amorphous InGaZnO<sub>4</sub> with a low mass density of 4.75 g cm⁻³, Ga atom (neighbours O at 1.84, 1.87 and 1.92 Å; H at 1.60 Å; nearest metal Ga at 3.07 Å; 1.6 Å from the defect) at interstitial H (charge -1; as H on metal; nearest metals Ga at 1.6 Å, Zn at 2.1 Å, Ga at 3.2 Å, Zn at 3.4 Å and In at 3.7 Å) by LAK ΔSCF on r2SCAN geometries (remark: not checked against measurements; a learned potential made the glass; usually not the lowest form at this charge; without the cell's charged background, about 0.2 eV higher per unit of positive charge) → E<sub>B</sub>(Ga 2p) − ⟨E<sub>B</sub>(Ga 2p, defect-free film)⟩ -0.25 eV
alpha-quartz SiO<sub>2</sub>, (C<sub>O</sub>–Ge<sub>Si</sub>) defect complex, q = -2 by r²SCAN (remark: such values missed their lab check) → ΔE<sub>B</sub>(O 1s) w.r.t. perfect bulk (initial-state approx., 1 atom, 1.8 Å from defect center) -2.09 eV, ΔE<sub>B</sub>(O 1s) w.r.t. perfect bulk (initial-state approx., 1 atom, 2.1 Å from defect center) -1.93 eV, ΔE<sub>B</sub>(O 1s) w.r.t. perfect bulk (initial-state approx., 1 atom, 2.3 Å from defect center) -2.01 eV, ΔE<sub>B</sub>(O 1s) w.r.t. perfect bulk (initial-state approx., 1 atom, 2.8 Å from defect center) -1.85 eV, ΔE<sub>B</sub>(O 1s) w.r.t. perfect bulk (initial-state approx., 1 atom, 3.1 Å from defect center) -1.84 eV, ΔE<sub>B</sub>(O 1s) w.r.t. perfect bulk (initial-state approx., 1 atom, 3.3 Å from defect center) -1.76 eV
pristine (-111) facet of m-HfO<sub>2</sub>, C atom (in C2H5S; bonded to 2 H, C and S) of reacted EtSH (split into C2H5S (on Hf) and H (on O)), surface coverage 0.76 nm⁻² by r2SCAN on r2SCAN+rVV10 geometries (remark: other products may be lower) → initial-state Bader charge of C (no core hole) -0.04 e, Bader charge on C in the core-hole state, including the charge of the hole -1.09 e, Bader electrons gained by the adsorbate upon core-hole creation (overestimates the charge transfer) 0.22
Ir3 supported on Si(100)-2×1 saturated with OH and H (one of each per dimer, all OH on the same side of the row), minimum-energy geometry found, adsorbate–surface reaction allowed by r2SCAN+rVV10 (remark: this method missed its lab check; an atom lies within the surface; it reacts with the surface, and a lower structure may well be missing) → −E<sub>form</sub> per atom of the adsorbed cluster, relative to isolated adatoms (positive = stable) 0.71 eV, excess energy per atom relative to the bulk metal 0.70 eV, mean adsorption energy per atom relative to free atoms (positive = exothermic) 6.88 eV
reaction cyclo[CH(CH(CH3)2)CH2CH2CH(CH3)CH2CH2]* → cyclo[C(CH(CH3)2)CH2CH2CH(CH3)CH2CH2]* + H* on Ru(10-15) by r2SCAN+rVV10//rev-vdW-DF2 (remark: not checked against measurements) → surface reaction energy ΔE, each adsorbate in its own cell -0.21 eV